ωB97M-V//ωB97X-D3(BJ) gives gaseous FeF2(CO)2 (name: dicarbonyldifluoroiron) (remark: a ground state's spin is unsure; spin-contaminated) a Fe 3d share of the extra electron's orbital in the relaxed anion of 39 %, a C 2p share of the extra electron's orbital in the relaxed anion of 32 %, a O 2p share of the extra electron's orbital in the relaxed anion of 17 %, a F 2p share of the extra electron's orbital in the relaxed anion of 7 %, a share of the extra electron's orbital in the relaxed anion that lies outside the free atoms' occupied shells of 4 % and a root-mean-square radius of the extra electron's orbital in the relaxed anion of 1.7 Å.

ωB97M-V//ωB97X-D3(BJ) gives gaseous FeCl(CO)3 (name: tricarbonylchloroiron) a Fe 3d share of the extra electron's orbital in the relaxed anion of 68 %, a C 2s share of the extra electron's orbital in the relaxed anion of 10 %, a C 2p share of the extra electron's orbital in the relaxed anion of 8 %, a Cl 3p share of the extra electron's orbital in the relaxed anion of 7 % and a root-mean-square radius of the extra electron's orbital in the relaxed anion of 1.4 Å.

ωB97M-V//ωB97X-D3(BJ) gives gaseous FeI(CO) (name: carbonyliodoiron) (remark: spin-contaminated) a Fe 3d share of the extra electron's orbital in the relaxed anion of 59 %, a Fe 4s share of the extra electron's orbital in the relaxed anion of 38 % and a root-mean-square radius of the extra electron's orbital in the relaxed anion of 1.5 Å.

ωB97M-V//ωB97X-D3(BJ) predicts that gaseous Fe(CO)3(NCMe) (name: (acetonitrile)tricarbonyliron) has a Fe 3d share of the extra electron's orbital in the relaxed anion of 53 %, a C 2p share of the extra electron's orbital in the relaxed anion of 26 %, a O 2p share of the extra electron's orbital in the relaxed anion of 9 %, a share of the extra electron's orbital in the relaxed anion that lies outside the free atoms' occupied shells of 5 % and a root-mean-square radius of the extra electron's orbital in the relaxed anion of 1.9 Å.

ωB97M-V//ωB97X-D3(BJ) gives gaseous FeCl(CO) (name: carbonylchloroiron) (remark: spin-contaminated) a Fe 3d share of the extra electron's orbital in the relaxed anion of 55 %, a Fe 4s share of the extra electron's orbital in the relaxed anion of 42 % and a root-mean-square radius of the extra electron's orbital in the relaxed anion of 1.5 Å.

ωB97M-V//ωB97X-D3(BJ) gives gaseous FeCpH (name: (cyclopentadienyl)hydridoiron) a Fe 3d share of the extra electron's orbital in the relaxed anion of 70 %, a Fe 4s share of the extra electron's orbital in the relaxed anion of 25 %, a share of the extra electron's orbital in the relaxed anion that lies outside the free atoms' occupied shells of 4 % and a root-mean-square radius of the extra electron's orbital in the relaxed anion of 1.4 Å.

ωB97M-V//ωB97X-D3(BJ) predicts that gaseous FeCp(OH) (name: (cyclopentadienyl)(hydroxo)iron) has a Fe 3d share of the extra electron's orbital in the relaxed anion of 57 %, a Fe 4s share of the extra electron's orbital in the relaxed anion of 36 %, a share of the extra electron's orbital in the relaxed anion that lies outside the free atoms' occupied shells of 5 % and a root-mean-square radius of the extra electron's orbital in the relaxed anion of 1.6 Å.

ωB97M-V//ωB97X-D3(BJ) predicts that gaseous FeI2(CO)4 (name: tetracarbonyldiiodoiron) has a Fe 3d share of the extra electron's orbital in the relaxed anion of 62 %, a I 5p share of the extra electron's orbital in the relaxed anion of 30 % and a root-mean-square radius of the extra electron's orbital in the relaxed anion of 2.1 Å.